formula	system	theory	remark	adsorption Gibbs free energy ΔG_ads(T, p) at T = 200 °C and p = 10 Pa, harmonic approximation [eV]	adsorption Gibbs free energy ΔG_ads(T, p) at T = 300 °C and p = 10 Pa, harmonic approximation [eV]	adsorption Gibbs free energy ΔG_ads(T, p) at T = 400 °C and p = 10 Pa, harmonic approximation [eV]
Ru(cymene)(chd) adsorbed on Ru(10-15)	chd: 1,3-cyclohexadiene, cymene: p-cymene	RPBE//rev-vdW-DF2	the same calculation in rev-vdW-DF2 missed its lab check on binding energies	-0.67	-0.35	-0.04
SiH2Br2(ads) on NbSi2(10-12) with Si termination	-	r2SCAN+rVV10//rev-vdW-DF2	the same calculation in rev-vdW-DF2 missed its lab check on binding energies; some starts fell apart, so it may be short-lived	0.22	0.48	0.74
SiI3CH2CHCH2 adsorbed on Ni-terminated δ-Ni2Si(100) (axes b < a < c)	-	rev-vdW-DF2	this method missed its lab check on binding energies; some starts fell apart, so it may be short-lived	-0.87	-0.55	-0.23
MoOCl4(ads) on Mo5Si3(110) with Si termination	-	RPBE//rev-vdW-DF2	the same calculation in rev-vdW-DF2 missed its lab check on binding energies	-0.05	0.25	0.54
MoOCl adsorbed on Mo/Si-terminated tetragonal MoSi2(110)	-	r2SCAN+rVV10//rev-vdW-DF2	the same calculation in rev-vdW-DF2 missed its lab check on binding energies	-3.86	-3.56	-3.27
atomic Cl adsorbed on Mo/N-terminated β-Mo2N(001)	-	rev-vdW-DF2	this method missed its lab check on binding energies	-3.25	-3.05	-2.85
SiH3Br adsorbed on Si-terminated t-WSi2(112)	-	optB88-vdW//rev-vdW-DF2	the same calculation in rev-vdW-DF2 missed its lab check on binding energies	0.67	0.89	1.11
Al(CH3)3 adsorbed on Mo(111)	-	rev-vdW-DF2	this method missed its lab check on binding energies; some starts fell apart, so it may be short-lived	-1.63	-1.33	-1.02
CH3N(CH3)CH2CHNCH3 adsorbed on Ni/Si-terminated NiSi(111)	-	r2SCAN+rVV10//rev-vdW-DF2	the same calculation in rev-vdW-DF2 missed its lab check on binding energies	-1.49	-1.17	-0.85
WOI2(ads) on W(110)	-	optB88-vdW//rev-vdW-DF2	the same calculation in rev-vdW-DF2 missed its lab check on binding energies; some starts fell apart, so it may be short-lived	-4.48	-4.18	-3.88
Al(EtCp)(CH3)2 adsorbed on Al-terminated RuAl(100)	-	optB88-vdW//rev-vdW-DF2	the same calculation in rev-vdW-DF2 missed its lab check on binding energies	-0.33	0.00	0.31
CoF2(ads) on Co(0001)	-	RPBE//rev-vdW-DF2	the same calculation in rev-vdW-DF2 missed its lab check on binding energies	-0.43	-0.17	0.09
SiCl3N(C(CH3)(NCH3))(CH3) on Co/Si-terminated CoSi(100)	-	optB88-vdW//rev-vdW-DF2	the same calculation in rev-vdW-DF2 missed its lab check on binding energies; a lower, chelated state may have been missed	0.16	0.47	0.78
Al(CH3O)Cl2(ads) on Al3Ta(110) with Al termination	-	RPBE//rev-vdW-DF2	the same calculation in rev-vdW-DF2 missed its lab check on binding energies	-0.47	-0.20	0.08
Al(N(CH3)2)Cl2 adsorbed on Al-terminated θ-CuAl2(001)	-	optB88-vdW//rev-vdW-DF2	the same calculation in rev-vdW-DF2 missed its lab check on binding energies	-0.94	-0.66	-0.38
C2H6(ads) on Rh(211)	-	r2SCAN+rVV10//rev-vdW-DF2	the same calculation in rev-vdW-DF2 missed its lab check on binding energies; the slab's lower magnetic state isn't used	0.44	0.64	0.84
cyclo[CH(SiI3)CHCHCHCH] ring on the Ru/Si termination of CsCl-type RuSi(110)	-	optB88-vdW//rev-vdW-DF2	the same calculation in rev-vdW-DF2 missed its lab check on binding energies	0.05	0.38	0.70
CH3CCN(CH3)CH3* on Al/Ni-terminated NiAl(110)	-	r2SCAN+rVV10//rev-vdW-DF2	the same calculation in rev-vdW-DF2 missed its lab check on binding energies	-1.00	-0.68	-0.36
C6H6(ads) on Ir(111)	-	optB88-vdW//rev-vdW-DF2	the same calculation in rev-vdW-DF2 missed its lab check on binding energies	-0.69	-0.41	-0.13
Al(N(CH3)2)2(acac) adsorbed on Al/Co-terminated CoAl(110)	acac: acetylacetonate	rev-vdW-DF2	this method missed its lab check on binding energies	-0.80	-0.43	-0.05
CH3NCH2 adsorbed on Si-terminated TaSi2(10-12)	-	optB88-vdW//rev-vdW-DF2	the same calculation in rev-vdW-DF2 missed its lab check on binding energies	-0.52	-0.24	0.04
AlFI2* on Al/Rh-terminated RhAl(110)	-	RPBE//rev-vdW-DF2	the same calculation in rev-vdW-DF2 missed its lab check on binding energies; a bond is so stretched that an adsorbate may be little more than its pieces; some starts fell apart, so it may be short-lived	-0.54	-0.28	-0.02
NiCp(NO) adsorbed on Si-terminated NiSi2(111)	-	rev-vdW-DF2	this method missed its lab check on binding energies	-0.23	0.04	0.30
CH3CHCHC(CH3)O* on Al/Ir-terminated IrAl(110)	-	rev-vdW-DF2	this method missed its lab check on binding energies	-0.39	-0.08	0.23